Relaxed structures from a DFT study of the reaction Ru(CH2CHCHCH2)(CO)3* → Ru(CH2CHCHCH2)(CO)2* + CO* on Ru(0001) precovered with 10.1 H per nm²

They can include metastable forms and reference structures, such as a clean host or a free molecule. Learned potentials proposed many of the starting structures, and made any amorphous part.

A slab (H16Ru100), relaxed in rev-vdW-DF2 with the first 50 atoms held:
116
Lattice="13.5531 0 0 -6.7765 11.7373 0 0 0 25" pbc="T T F"
Ru 0 1.565 6
Ru 2.711 1.565 6
Ru 5.421 1.565 6
Ru 8.132 1.565 6
Ru 10.842 1.565 6
Ru -1.355 3.912 6
Ru 1.355 3.912 6
Ru 4.066 3.912 6
Ru 6.777 3.912 6
Ru 9.487 3.912 6
Ru -2.711 6.26 6
Ru 0 6.26 6
Ru 2.711 6.26 6
Ru 5.421 6.26 6
Ru 8.132 6.26 6
Ru -4.066 8.607 6
Ru -1.355 8.607 6
Ru 1.355 8.607 6
Ru 4.066 8.607 6
Ru 6.776 8.607 6
Ru -5.421 10.955 6
Ru -2.711 10.955 6
Ru 0 10.955 6
Ru 2.711 10.955 6
Ru 5.421 10.955 6
Ru 1.355 0.782 8.138
Ru 4.066 0.782 8.138
Ru 6.777 0.782 8.138
Ru 9.487 0.782 8.138
Ru 12.198 0.782 8.138
Ru 0 3.13 8.138
Ru 2.711 3.13 8.138
Ru 5.421 3.13 8.138
Ru 8.132 3.13 8.138
Ru 10.843 3.13 8.138
Ru -1.355 5.477 8.138
Ru 1.355 5.477 8.138
Ru 4.066 5.477 8.138
Ru 6.777 5.477 8.138
Ru 9.487 5.477 8.138
Ru -2.711 7.825 8.138
Ru 0 7.825 8.138
Ru 2.711 7.825 8.138
Ru 5.421 7.825 8.138
Ru 8.132 7.825 8.138
Ru -4.066 10.172 8.138
Ru -1.355 10.172 8.138
Ru 1.355 10.172 8.138
Ru 4.066 10.172 8.138
Ru 6.777 10.172 8.138
Ru 10.849 1.562 10.25
Ru 0.001 1.557 10.26
Ru 2.708 1.564 10.258
Ru 5.422 1.565 10.27
Ru 8.135 1.562 10.267
Ru -1.355 3.91 10.272
Ru 1.354 3.912 10.262
Ru 4.067 3.911 10.267
Ru 6.778 3.911 10.272
Ru 9.491 3.911 10.264
Ru -2.708 6.26 10.268
Ru -0.001 6.257 10.262
Ru 2.711 6.262 10.266
Ru 5.422 6.258 10.262
Ru 8.132 6.26 10.264
Ru -4.07 8.606 10.265
Ru -1.353 8.605 10.256
Ru 1.359 8.606 10.264
Ru 4.069 8.607 10.272
Ru 6.775 8.612 10.256
Ru -5.415 10.959 10.257
Ru -2.711 10.954 10.257
Ru 0.001 10.955 10.267
Ru 2.713 10.956 10.268
Ru 5.427 10.956 10.267
Ru 1.344 0.781 12.325
Ru 9.524 0.806 12.344
Ru 12.194 0.794 12.323
Ru 0.004 3.089 12.345
Ru 10.84 3.093 12.344
Ru 8.121 7.839 12.34
Ru -4.07 10.172 12.324
Ru 6.8 10.182 12.339
Ru 4.032 0.761 12.361
Ru 6.797 0.793 12.392
Ru 2.692 3.1 12.361
Ru 5.425 3.128 12.393
Ru 8.149 3.117 12.367
Ru -1.355 5.451 12.396
Ru 1.357 5.454 12.39
Ru 4.087 5.487 12.39
Ru 6.781 5.498 12.365
Ru 9.473 5.465 12.391
Ru -0.019 7.835 12.388
Ru 2.711 7.825 12.393
Ru 5.463 7.823 12.366
Ru -2.729 7.862 12.366
Ru -1.391 10.171 12.363
Ru 1.377 10.181 12.392
Ru 4.086 10.199 12.368
H 8.158 0.006 13.422
H 4.02 2.313 13.419
H 6.79 2.337 13.438
H 0 4.663 13.424
H 2.697 4.682 13.413
H 5.417 4.716 13.433
H 8.15 4.707 13.433
H 10.84 4.671 13.419
H 1.344 7.039 13.414
H 4.082 7.042 13.422
H -4.081 7.081 13.413
H -1.366 7.061 13.412
H -0.021 9.388 13.411
H 2.716 9.41 13.428
H 5.475 9.423 13.418
H -1.402 11.714 13.413
